With TASK, we obtain for the C_Si defect near the polar-face SiO2/4H-SiC interface (Si-terminated (0001) 4H-SiC/SiO2 interface 1, site 3.2 Å from it on the 4H-SiC side, bonded to 4 C) (remark: one site in one model; the same calculation in HSE06 missed its lab check) an effective correlation energy U (charge 0) of 3.31 eV.
Calculations on the CF⁺ + Cl + 2e⁻ channel in electron ionization of gaseous CFCl with PBE0-D3(BJ)//ωB97X-D3(BJ) yield a thermochemical threshold energy at 0 K of 12.85 eV.